Computed values

| Crystal | Space group | Theory | Volume [Å³ per atom] |
|---|---|---|---|
| Ga₂SiS | I4̄2d | DFT-HSE06 | 21.7 |